Formula  Case  Theory  Remark  Smallest-magnitude principal value of the ²⁹Si hyperfine tensor [MHz]  Intermediate-magnitude principal value of the ²⁹Si hyperfine tensor [MHz]  ²⁹Si principal hyperfine coupling constant of largest magnitude [MHz]
4H-SiC  Si_{C}–F_{i} pair, 4H polytype, charge 0, spin 1/2, on the hexagonal site of C, about Cs symmetry, nucleus: Si with 3 C at 1.87 to 1.88 Å and 1 Si at 2.18 Å, 2.18 Å from the atom with the most spin, mean of 2 alike  HSE  this charge is never the stable one; the isotropic part lacks core polarization  -1.21  -1.74  -10.4